The band of the scissor of PH2 bonded to Ge (one mode per cell) at the reacting site after the step PH3(g) → PH2* + H* (at the two atoms of one dimer (bare Ge and bare Ge)) on (2×1) reconstruction of clean Si(001) (2.4 nm² per periodic cell) was studied in PBEsol (remark: not checked against measurements; the product may have lower forms; rough, from few k-points), where its in-plane IR intensity per cell (x + y) equals 34 km/mol.
Mo at an interstitial site in monoclinic hafnia (total spin moment of 1 μB in the +3 charge state and 2 μB in the +2 charge state, with a metastable structure in the +2 charge state) was studied in DD-r2SCAN (remark: a lower electronic state was found; from an extrapolated curve; such barriers missed their lab check, and real ones can be far lower), where its classical e⁻ capture barrier (CCD curve crossing, q_initial = +3) equals 1.32 eV.
H2O adsorbed on a full inhibitor layer of trimethoxy(propyl)silane (bound by Si(nPr)(OMe)3 + H* → SiC5H13O2* + CH4O; 2.8 per nm²) on amorphous SiO2 with 4.1×10¹⁴ OH/cm² (in-plane cell area 1.45 nm²) was studied in r2SCAN+rVV10 (remark: this method missed its lab check on layers' densities and losses; one patch of a glass that a learned potential made; the slab has a lower form), where its molecular ΔE_ads (negative for binding) equals -0.46 eV.
Within r²SCAN, an O atom (bonded to 2 In and 1 Ga; 3.03 Å from the defect) at an O vacancy (charge +2; the missing O was bonded to 3 In; nearest metals In at 2.3 Å, In at 2.5 Å, In at 2.7 Å, Ga at 3.2 Å and Ga at 3.6 Å) in low-density a-InGaZnO4 (ρ = 4.75 g/cm³) (remark: not checked against measurements; a learned potential made the glass; without the cell's charged background, about 0.2 eV higher per unit of positive charge; with the core hole its sign may differ) is found to have an initial-state O 1s core-level binding energy shift relative to the O average in the defect-free film of 0.36 eV and a defect-induced initial-state shift in the O 1s binding energy of the same atom of 0.35 eV.
Within ωB97X-D3(BJ), the transition state of the gas-phase protolysis Ir(EtCp)(cod) + HI → Ir(cod)I + EtCpH (singlet path; EtCpH: 1-ethylcyclopentadiene, cod: 1,5-cyclooctadiene) is found to have a r(Ir–C) for the bond being broken of 2.20 angstrom, a bond order (Mayer) of the Ir–C bond undergoing cleavage of 1.85, a r(H–I) for the bond being broken of 2.41 angstrom, a bond order (Mayer) of the H–I bond undergoing cleavage of 0.27, a length of the forming Ir–I bond of 4.03 angstrom and a Mayer bond order of the incipient Ir···I bond of 0.10.
Within rev-vdW-DF2, RuO(Me-amd)* on Ru(0001) (Me-amd: N,N'-dimethylacetamidinate) is found to have a Bader net charge Q_ads of -0.89 e, a change in work function due to adsorption of one adsorbate per 1.02 nm² of -1.21 eV and a highest adsorbate normal-mode frequency (harmonic approximation) of 3034 cm-1.
an isolated pair of neutral He and Ni atoms (lowest electronic state found) was studied in scalar-relativistic r2SCAN, where its highest occupied orbital eigenvalue εH at 0.6 Å equals -5.37 eV, its highest occupied orbital eigenvalue εH at 0.7 Å equals -5.04 eV, its highest occupied orbital eigenvalue εH at 0.8 Å equals -4.70 eV, its highest occupied orbital eigenvalue εH at 0.9 Å equals -4.38 eV, its highest occupied orbital eigenvalue εH at 1 Å equals -4.11 eV and its highest occupied orbital eigenvalue εH at 1.1 Å equals -3.87 eV.
a single Cu adatom on clean TiC(100) was studied in r2SCAN+rVV10, where its minimum adatom–C distance in the ground-state adsorption geometry equals 1.82 angstrom, its perpendicular height over the clean surface's highest atom, in the most favorable site equals 1.84 angstrom, its Bader charge at the preferred adsorption site equals 0.18 e and its adatom local spin magnetic moment, magnitude, by Hirshfeld analysis at the energetically most favourable site equals 0.00 μB.
Within HSE06 ΔSCF on r2SCAN geometries, Ir on the Si site in β-silicon nitride in P63/m (charge +1, atom: Ir with 4 N at 1.84 to 1.98 Å, part of the defect) (remark: such values missed their lab check, which had only other elements; the frozen core may make Ir's shifts too large) is found to have an Ir 4f core-level binding energy shift relative to interstitial Ir in charge state -3 of 7.99 eV.
the gas-phase ion-pair formation e⁻ + SiPhF2 → SiPhF⁺ + F⁻ + e⁻ was studied in ωB97M-V//ωB97X-D3(BJ) (remark: not checked against measurements), where its thermochemical threshold at 0 K equals 9.96 eV.
Within ωB97M-V/SMD//B3LYP-D4, the aqueous cleavage of the Ti-N bond of Ti(OH)3-NH2 (a cluster model of the oxidised surface of a nitride of Ti) by HF (3 further explicit waters, etchant at 1 mol/L, a path on which the metal first binds the new group) (remark: this method missed its lab check; includes the metal's uptake of water; the metal may hold too few waters) is found to have an electronic energy of the reactant complex relative to the isolated reactants of -72.0 kJ/mol, a ΔE_elec of TS1 (Ti-F formation) vs. separated reactants of -54.5 kJ/mol, an electronic energy of the intermediate (bond intact, new non-water ligand on the metal) relative to separated reactants of -110.5 kJ/mol, a second-step (Ti–N bond scission) transition-state electronic energy relative to the reactants at infinite separation of -64.2 kJ/mol and a ΔEel(separated reactants → product complex) of -107.0 kJ/mol.
Within optB88-vdW//rev-vdW-DF2, a (01-11)-oriented trigonal Ni2Al3 surface in P-3m1 (outer planes as cut: Al/Al/Ni/Al at depths of 0.0/1.1/1.4/1.9 Å, axes: 4.0 × 4.0 × 4.9 Å) (remark: not checked against measurements) is found to have a surface formation energy (at mid-range chemical potentials) of 1.9 J m-2.
the first intermediate of Ga–P bond scission in GaCl2(H2O)-PH2 (GaP cluster model) by HF in water (3 further explicit waters, etchant at 1 mol/L, a path on which the metal first binds the new group; at this point: with the bond whole and a new group other than water on the metal) was studied in B3LYP-D4/C-PCM, where its gallium–phosphorus separation along the bond to the leaving group equals 2.335 angstrom, its new-bond length d(Ga–F) equals 1.878 angstrom and its bond angle between the newly attached and departing groups equals 111 °.
Within r2SCAN+rVV10, Pt(MeCp)Me3 adsorbed on Si0.5Ge0.5(100)-(2×1), with one H on each dimer atom (coverage 0.82 per nm², intact) (remark: one random arrangement of the alloy) is found to have a surface deformation energy of 0.01 eV, an adsorbate deformation energy of 0.01 eV, an interaction energy between the distorted adsorbate and distorted surface of -0.54 eV and a non-local van der Waals contribution to the adsorption energy of -0.44 eV.
an isolated pair of neutral Pd and Lu atoms (lowest electronic state found, spin-unrestricted) was studied in scalar-relativistic r2SCAN, where its ⟨S²⟩ value at R = 0.8 Å equals 3.75, its ⟨S²⟩ value at R = 0.9 Å equals 3.75, its ⟨S²⟩ value at R = 1 Å equals 0.77, its ⟨S²⟩ value at R = 1.1 Å equals 0.76, its ⟨S²⟩ value at R = 1.2 Å equals 0.77 and its ⟨S²⟩ value at R = 1.3 Å equals 0.81.
Within HSE06, F_O in amorphous In-Ga-Zn-O (In:Ga:Zn = 5:1:6) (O site originally coordinated by two Zn at 2.02 and 2.03 Å and two In at 2.17 and 2.19 Å) (remark: a learned potential made the glass; not checked against measurements; one site in one model) is found to have a reaction energy ΔE for V_O (charge 0) + ½F2 → filled site (charge +1) with EF at the conduction band minimum (negative if favourable) of -4.60 eV and a reaction energy ΔE for V_O (charge +2) + ½F2 → filled site (charge +1) with EF at the conduction band minimum (negative if favourable) of -4.07 eV.
Within optB88-vdW//r2SCAN+rVV10, bis(cyclopentadienyl)dihydridomolybdenum adsorbed on a full inhibitor layer of butanethiol (bound by BuSH → C4H9S* + ½ H2; 5.9 per nm²), less one molecule per cell, on bare Mo(110) (1.54 nm² cell) (remark: not checked against measurements) is found to have a molecular ΔE_ads (negative for binding) of -0.72 eV.
Within r2SCAN+rVV10//rev-vdW-DF2, Mo(CH3C(CH2)(CH3)N) adsorbed on Si-terminated tetragonal MoSi2(112) (remark: the same calculation in rev-vdW-DF2 missed its lab check) is found to have a formation energy (reference phases: Mo(s), CH4(g), NH3(g), H2(g)) of 2.94 eV.
the gas-phase dissociation SiHF2I → SiF2I + H was studied in CCSD(T)//ωB97X-D3(BJ) (remark: not checked against measurements), where its bond cleavage energy at 0 K equals 3.99 eV.
Within HSE06, C_O point defect close to the interface of amorphous Al2O3 on amorphous InGaZnO4 (within non-crystalline InGaZnO4, 1.2 Å from interface no. 1) (remark: one site in one model; shallow levels aren't counted; includes a wider rearrangement of the stack) is found to have an only stable charge state within the gap of amorphous InGaZnO4 of 4 e.
Within LDA, wurtzite-structure AlN containing 25 at.% calcium and 25 at.% silicon relative to total cations (zero stress, one Al24Ca12Si12N48 special quasirandom structure (SQS), single-domain) (remark: not checked against measurements) is found to have a piezoelectric stress coefficient e31 of -0.50 C m⁻², a piezoelectric stress coefficient e15 of -0.22 C m⁻² and a piezoelectric stress constant e31,f of a clamped thin film of -1.12 C m⁻².
C2H6 on the Al-terminated (110) surface of Al3Ta was studied in optB88-vdW//rev-vdW-DF2 (remark: the same calculation in rev-vdW-DF2 missed its lab check), where its adsorbate binding energy (negative = attractive) equals -0.26 eV and its formation energy referenced to gas-phase CH4 and H2 equals 0.45 eV.
gaseous Nb(NtBu)F2 (name: (tert-butylimido)difluoroniobium) was studied in ωB97X-D3(BJ), where its distance between the niobium and nitrogen atoms equals 1.734 angstrom, its central atom–ligand distance d(Nb–F) equals 1.898 angstrom, its F-Nb-F bond angle equals 131 ° and its angle between the Nb–F and Nb–N bonds equals 114 °.